DFT results

SnGe3Se8 (P-4); GW (G0W0@r²SCAN); computed band gap: 2.55 eV
ScAuGe (F-43m, No. 216), uniaxial strain ∥ [111]: +1.6%; evGW0@r²SCAN; computed band gap: 0.34 eV
Ni<sub>3</sub>SnN (Pm-3m, No. 221); HISS; computed band gap: 0.00 eV
Mg2Si (P-62m); GGA-PBEsol; computed band gap: 0.00 eV [measured: Mg2Si (antifluorite, Fm-3m): band gap = 0.77 eV (0 K, indirect)]